Within LAK on r2SCAN geometries, S-doped AlP (F-43m, 3.8×10²⁰ cm⁻³, 1.56% of P sites substituted) (periodic array of neutral dopants, at the undoped r2SCAN lattice, no spin-orbit coupling) (remark: not checked against measurements) is found to have a calculated bandgap of the undoped material of 2.399 eV.
heavily manganese-doped ZnO (P63mc, 2.78% of the zinc replaced, 1.2×10²¹ dopant atoms/cm³) (periodic array of neutral dopants, at the undoped r2SCAN lattice, no spin-orbit coupling) was studied in HSE06 on r2SCAN geometries (remark: not checked against measurements), where its calculated bandgap of the undoped material equals 2.514 eV and its calculated energy gap between the highest occupied and lowest unoccupied bands of the doped cell on the k-point mesh equals 1.850 eV.
S-substituted SiGe (F-43m, Si-site dopant fraction 6.25%, dopant concentration 1.5×10²¹ cm⁻³) (ordered alloy, periodic array of neutral dopants, at the undoped r2SCAN lattice, site symmetry -43m, no spin-orbit coupling) was studied in HSE06 on r2SCAN geometries (remark: not checked against measurements), where its calculated bandgap of the undoped material equals 1.091 eV.
α-Ga2O3 (R-3c) with Nb on 6.25% of the Ga sites (2.6×10²¹ cm⁻³) (periodic array of neutral dopants, at the undoped r2SCAN lattice, no spin-orbit coupling) was studied in HSE06 on r2SCAN geometries (remark: not checked against measurements), where its calculated bandgap of the undoped material equals 4.616 eV.
Within LAK on r2SCAN geometries, lead-doped SnO2 (P42/mnm) with [Pb_Sn] = 5.7×10²⁰ cm⁻³ (2.08% of that sublattice) (periodic array of neutral dopants, at the undoped r2SCAN lattice, no spin-orbit coupling) (remark: not checked against measurements) is found to have a calculated bandgap of the undoped material of 2.185 eV and a calculated energy gap between the highest occupied and lowest unoccupied bands of the doped cell on the k-point mesh of 2.110 eV.
Ge-substituted AlP (F-43m, P-site dopant fraction 6.25%, dopant concentration 1.5×10²¹ cm⁻³) (periodic array of neutral dopants, at the undoped r2SCAN lattice, no spin-orbit coupling) was studied in HSE06 on r2SCAN geometries (remark: not checked against measurements), where its calculated bandgap of the undoped material equals 2.284 eV.
Within TASK on r2SCAN geometries, cubic SrTiO3 (Pm-3m) with Cl on 1.23% of the O sites (6.2×10²⁰ cm⁻³) (periodic array of neutral dopants, at the undoped r2SCAN lattice, no spin-orbit coupling) (remark: not checked against measurements) is found to have a calculated bandgap of the undoped material of 2.708 eV.
α-phase Ga2O3 (space group R-3c) with 3.12% of the Ga atoms replaced by W (1.3×10²¹ cm⁻³) (periodic array of neutral dopants, at the undoped r2SCAN lattice, site symmetry 3, no spin-orbit coupling) was studied in HSE06 on r2SCAN geometries (remark: not checked against measurements), where its calculated bandgap of the undoped material equals 4.616 eV.